Simulation summary

| compound | space group | system | functional | surface energy [J/m2] |
|---|---|---|---|---|
| Pt5ZnP | P4/mmm | (112) surface | DFT (r2SCAN) | 1.57 |